Relaxed structures from a DFT study of the reaction H* + H* → H2(g) (recombinative desorption) at two top atoms that face each other across a trough (Al-H and As-H) on otherwise clean AlAs(110)

They can include metastable forms, forms that only their symmetry keeps from distorting, and reference structures, such as a clean host or a free molecule. Many lattices were held, and may come from another functional. Learned potentials proposed many of the starting structures, and made any amorphous part.

A slab (30 Al, 30 As and 14 H atoms), relaxed in r2SCAN+rVV10 with the first 24 atoms held:
74
Lattice="12.0183 0 0 0 11.331 0 0 0 22.5" pbc="T T F"
H 0 0.912 6
H 4.006 0.912 6
H 8.012 0.912 6
H 2.003 3.366 6.041
H 6.009 3.366 6.041
H 10.015 3.366 6.041
H 0 6.578 6
H 4.006 6.578 6
H 8.012 6.578 6
H 2.003 9.031 6.041
H 6.009 9.031 6.041
H 10.015 9.031 6.041
Al 0 0 7.29
Al 4.006 0 7.29
Al 8.012 0 7.29
As 2.003 4.249 7.29
As 6.009 4.249 7.29
As 10.015 4.249 7.29
Al 0 5.665 7.29
Al 4.006 5.665 7.29
Al 8.012 5.665 7.29
As 2.003 9.915 7.29
As 6.009 9.915 7.29
As 10.015 9.915 7.29
Al 2.009 8.411 9.244
As 8.012 1.342 9.316
As 4.008 1.353 9.309
As 12.015 1.351 9.31
Al 2.002 2.765 9.27
Al 6.014 2.765 9.266
Al 10.01 2.763 9.265
As 0 7.007 9.325
As 4.007 6.999 9.324
As 8.011 7.015 9.318
Al 6.003 8.42 9.263
Al 10.015 8.421 9.263
As 2.004 4.154 11.299
As 6.017 4.162 11.285
As 10.003 4.165 11.289
Al 4.012 5.581 11.315
Al 8.005 5.601 11.3
Al 12.016 5.576 11.301
As 2.003 9.836 11.254
As 6.011 9.812 11.3
As 10.009 9.81 11.303
Al 4.021 11.249 11.268
Al 8.007 11.247 11.289
Al 12.003 11.241 11.266
As 0.002 1.392 13.234
As 4.016 1.401 13.24
Al 2.047 8.327 13.198
As 7.995 1.362 13.28
As 4.023 6.939 13.333
As 8.003 7.013 13.33
As 12.015 6.996 13.331
Al 2.013 2.838 13.413
Al 6.014 2.849 13.392
Al 9.994 2.797 13.361
Al 5.971 8.413 13.362
Al 10.012 8.421 13.368
Al 8.003 10.861 14.839
Al 4.229 10.966 14.821
Al 11.816 10.958 14.815
Al 0.029 5.107 14.879
Al 7.973 5.132 14.884
As 2.014 9.942 15.139
Al 3.994 5.497 15.376
As 2.02 3.986 15.528
As 5.978 4.003 15.514
As 10.007 3.984 15.497
As 6.046 9.633 15.546
As 9.98 9.648 15.54
H 2.027 8.997 16.311
H 3.958 6.525 16.595

A slab (30 Al, 30 As and 14 H atoms), relaxed in r2SCAN+rVV10 with the first 24 atoms held:
74
Lattice="12.0183 0 0 0 11.331 0 0 0 22.5" pbc="T T F"
H 0 0.912 6
H 4.006 0.912 6
H 8.012 0.912 6
H 2.003 3.366 6.041
H 6.009 3.366 6.041
H 10.015 3.366 6.041
H 0 6.578 6
H 4.006 6.578 6
H 8.012 6.578 6
H 2.003 9.031 6.041
H 6.009 9.031 6.041
H 10.015 9.031 6.041
Al 0 0 7.29
Al 4.006 0 7.29
Al 8.012 0 7.29
As 2.003 4.249 7.29
As 6.009 4.249 7.29
As 10.015 4.249 7.29
Al 0 5.665 7.29
Al 4.006 5.665 7.29
Al 8.012 5.665 7.29
As 2.003 9.915 7.29
As 6.009 9.915 7.29
As 10.015 9.915 7.29
As -0.001 1.346 9.315
As 4.005 1.347 9.314
As 8.011 1.346 9.315
Al 2.002 2.76 9.265
Al 6.008 2.76 9.265
Al 10.014 2.759 9.264
As 0 7.012 9.316
As 4.005 7.011 9.314
As 8.011 7.012 9.315
Al 2.003 8.425 9.264
Al 6.008 8.425 9.264
Al 10.015 8.425 9.264
As 2 4.152 11.297
As 6.008 4.154 11.294
As 10.014 4.153 11.296
Al 4.003 5.58 11.283
Al 8.01 5.582 11.284
Al 12.017 5.582 11.285
As 2.001 9.823 11.292
As 6.008 9.823 11.292
As 10.013 9.82 11.295
Al 12.016 11.249 11.286
Al 4.004 11.251 11.285
Al 8.011 11.25 11.285
As 0 1.355 13.29
As 4.004 1.361 13.287
As 8.007 1.359 13.288
As -0.001 7.026 13.285
As 4.006 7.022 13.273
As 8.01 7.025 13.284
Al 2 2.783 13.377
Al 6.006 2.787 13.373
Al 10.014 2.778 13.371
Al 2.006 8.445 13.361
Al 6.006 8.448 13.363
Al 10.014 8.446 13.368
Al 0 5.175 14.835
Al 8.012 5.176 14.835
Al 4.008 10.84 14.832
Al 8.012 10.837 14.832
Al 12.017 10.833 14.835
Al 4.004 5.229 14.893
As 2.002 4.014 15.5
As 6.008 4.014 15.5
As 10.015 4.008 15.5
As 2.007 9.668 15.497
As 6.009 9.669 15.5
As 10.014 9.668 15.504
H 3.82 6.966 16.543
H 4.221 6.436 16.904
